DFT results

At the PET-OMat-S (machine-learned potential) level, Cd₂Mg₂KP₃ [No. 166] (remark: without LO-TO splitting) shows a maximum zone-center phonon frequency (no LO-TO splitting) of 369 1/cm. According to PBEsol+D3, BiLiNa₃Cs₂As [No. 6] (remark: doubtful: the gap is so narrow that the bands may be inverted) has a CBM effective mass of 0.07 mₑ. At the MACE-MPA-0 (machine-learned potential) level, Cu₂CdO₃ [No. 59] shows a heat of formation of -0.82 eV/atom. According to GGA-PBEsol, ScPd2Cu [I4/mmm] has a frequency of the lowest Γ-point optical mode (negative values denote imaginary frequencies) of 126.3 1/cm, an ab-plane electron-phonon resistivity at 300 K of 9.427 μΩ cm, a ρ_c (phonon-limited, 300 K) of 4.979 μΩ cm, an electron-phonon mass enhancement parameter λ of 0.149 and an electron mean free path (EMFP) at 300 K of 19.42 nm. According to r²SCAN, Ca₂SiF₈ [No. 12] (lattice parameters set to Sr₂SiF₈ values) has a static dielectric constant ε_0 of 10.7. According to LDA, AlB2-type vanadium diboride [No. 191] (under uniaxial strain of +3% in the [0001] direction) (remark: without LO-TO splitting) has a maximum zone-center phonon frequency (no LO-TO splitting) of 977 1/cm. According to N12, RuPtZnAl [F-43m] has a calculated E_gap of 0.00 eV. At the GGA-PBEsol level, CaCuMnGe2 [I-4m2] shows an elastic stiffness coefficient c13 of 62.00 GPa, an elastic stiffness coefficient c33 of 148.0 GPa, an elastic stiffness coefficient c44 of 50.69 GPa, a highest spin magnetic moment among all atomic sites of 2.934 μB, a ν_VRH of 0.262 and a longitudinal wave speed c_L in a polycrystal of 4.931 km/s.